Calculated properties

ordered Ga0.5Al0.5Sb (No. 160)
functional: PBE
unit-cell edge length a: 4.403 Å
lattice parameter c: 21.55 Å
calculated density: 4.687 g/cm^3
⟨d_NN⟩: 2.694 Å
minimum atomic pair distance r_min: 2.693 Å